Calculated properties

When a CsCuBr3(100) slab [I4/mmm] (11.0 Å slab) is calculated with LDA, the surface energy γ is 0.33 J/m².